Compound & Symmetry & Method & Remark & Result \\
\hline
Ag3InAl2Se6 & I-4 & r²SCAN+rVV10 and r²SCAN & signs depend on the cell's orientation & piezoelectric stress constant (e$_{14}$) -0.33 C m⁻²; piezoelectric stress constant (e$_{15}$) 0.01 C m⁻²; piezoelectric stress constant (e$_{31}$) 0.02 C m⁻²; piezoelectric stress constant (e$_{36}$) -0.14 C m⁻² \\
BiCd$_{2}$O$_{2}$(AsO$_{4}$) & Cmc2$_{1}$, orthorhombic & r2SCAN & signs depend on the cell's orientation & piezoelectric stress constant (e$_{15}$) 0.00 C m⁻²; piezoelectric stress constant (e$_{24}$) 0.41 C m⁻²; piezoelectric stress constant (e$_{31}$) -0.34 C m⁻²; piezoelectric stress constant (e$_{32}$) -0.78 C m⁻²; piezoelectric stress constant (e$_{33}$) 0.06 C m⁻² \\
Bi(SeO3)Cl & P212121 & r2SCAN & signs depend on the cell's orientation & piezoelectric stress constant (e$_{14}$) 0.27 C m⁻²; piezoelectric stress constant (e$_{25}$) 0.24 C m⁻²; piezoelectric stress constant (e$_{36}$) 0.29 C m⁻² \\
4H-SiC & P6$_{3}$mc, hexagonal & r2SCAN & signs depend on the cell's orientation & piezoelectric stress constant (e$_{15}$) 0.01 C m⁻²; piezoelectric stress constant (e$_{31}$) -0.04 C m⁻²; piezoelectric stress constant (e$_{33}$) 0.12 C m⁻² \\